SOGGA run on La3Rh9B2Ge (P-3m1), carbon-on-boron substitution, 16.7% C finished: electronic density of states near the Fermi level (within about 0.4 eV) = 0.525 states/eV per atom
DFT-r2SCAN run on Al2B4N5As (R3), neutral boron interstitial, 48-atom cell finished: net spin magnetisation per cell = 1 μ_B, max. atomic spin moment ms = 0.141 μ_B
DFT-HSE06 run on Ni-Al compound Ni5Al (Cmmm), gallium-on-aluminum substitution, 1 in 6 finished: electronic density of states near the Fermi level (within about 0.4 eV) = 0.278 states/eV per atom, near-EF spin polarization = -18.24 %, net spin magnetisation per cell = 18.12 μ_B, max. atomic spin moment ms = 0.809 μ_B
HISS run on tin germanide (SnGe5) (P21/m), (001) slab, 10.1 Å film, hydrogen-capped finished: theoretical Eg = 0.9 eV
DFT-PBEsol run on YSO (Cmce), (110) slab, 5.1 Å film finished: ionization potential (IP) = 4.7 eV
r2SCAN+D3(BJ)-ATM run on MoSSe, chlorine-on-sulfur substitution in a sheet, 1 in 12 (remark: doubtful) finished: substitutional energy = 1.1 eV
DFT-r2SCAN run on Sn4SiGe3 (Pmm2), neutral Sn vacancy (site 4 of 4), 32-atom cell finished: electronic density of states near the Fermi level (within about 0.4 eV) = 0.206 states/eV per atom
AM05 run on Ba-Pt-Zn compound BaPt2Zn2 (I4/mmm), (100) slab, 4.3 Å film finished: electronic density of states near the Fermi level (within about 0.2 eV) = 0.414 states/eV per atom
DFT-r2SCAN run on rubidium magnesium antimonide (RbMgSb) (P4/nmm), neutral vacancy on the magnesium sublattice, 48-atom cell finished: net spin magnetisation per cell = 1.998 μ_B, max. atomic spin moment ms = 0.195 μ_B
DFT-r2SCAN run on copper thallium sulfide (Cu4TlS3) (P4/mmm), neutral vacancy on the sulfur sublattice (8-fold site), 32-atom cell finished: electronic density of states near the Fermi level (within about 0.4 eV) = 0.590 states/eV per atom
HSEsol run on CsTiSeS2 (P-1), (110) surface, 3.4 Å film (remark: doubtful: the k-mesh, or the interpolation on it, may be too coarse) finished: theoretical Eg (direct) = 0.485 eV
DFT-r2SCAN run on Ge2C (P21), neutral C vacancy (site 2 of 2), 24-atom cell finished: largest host-atom relaxation distance = 1.583 Å
HISS run on Mn-Ga compound Mn3Ga4 (R-3m), (10-11) slab, 3.5 Å film finished: max. atomic spin moment ms = 4.348 μ_B
optB88-vdW run on CaCu4Si3 (P4/mmm), neutral Cu vacancy, 32-atom cell, from the pure elements (remark: doubtful: it includes the strain energy of another functional's geometry) finished: defect formation enthalpy ΔHf = 1.1 eV
DFT-r2SCAN run on K2ScSbTe4 (P2/m) finished: average electron effective mass = 0.24 mₑ
optPBE-vdW run on Mg-Ni-Ga compound MgNi4Ga3 (R-3m), indium-on-gallium substitution (8-fold site), 1 in 12 finished: substitutional energy = 0.8 eV